* m-HfO₂, interstitial Co atom (Coᵢ), spin-polarized, total moment 1 μB at charge state 0 and 0 μB at charge state -1: DD-r²SCAN mass-weighted atomic displacement between the relaxed 0 and -1 charge states 3.07 amu^½ Å, largest atomic displacement between the 0 and -1 charge states 0.17 Å